YbAgO2 in R-3m, neutral hydrogen at an interstitial site, 28-atom cell by r²SCAN → max. displacement of host atoms 0.777 angstrom
BaMg6Zn4 in P-6m2, neutral barium self-interstitial, 33-atom cell by r²SCAN → max. displacement of host atoms 2.505 angstrom